Calculated properties

- amorphous In-Zn-O with In:Zn = 2:1, Zn atom (neighbours O at 1.94, 1.97, 1.98 and 2.05 Å; nearest metal Zn at 2.49 Å; 3.64 Å from the defect) at interstitial H (charge +1; as a hydroxyl; nearest metals In at 2.6 Å, In at 2.7 Å, In at 2.7 Å, Zn at 2.8 Å and In at 2.9 Å): LAK ΔSCF on r2SCAN geometries (remark: not checked against measurements; a learned potential made the glass; includes a lasting rearrangement of the glass; without the cell's charged background, about 0.2 eV higher per unit of positive charge) Zn 2p chemical shift in binding energy, referenced to the average of all Zn sites in the defect-free film 0.47 eV
- rhombohedral Bi2Te3 [R-3m], Au on Bi's site, with the pure elements as reservoirs: r2SCAN+rVV10 with HSE06 band edges (remark: not checked against measurements) defect formation energy with EF halfway between the VBM and CBM 1.14 eV, ground-state defect charge for EF − EV = Eg/2 -2 e